DFT results

crystal & case & method & remark & transition level (+1/-1) below E$_{c}$ [eV] \\
\hline
O-site N dopant in a-InGaZnO$_{4}$ & O site originally coordinated by Ga (1.83 Å) and two Zn (1.93 and 1.96 Å) & r²SCAN & a learned potential made the glass; not checked against measurements, and a related check on crystals missed; the RPA puts such levels lower in energy; one site in one model; includes a lasting rearrangement of the glass & 0.85 \\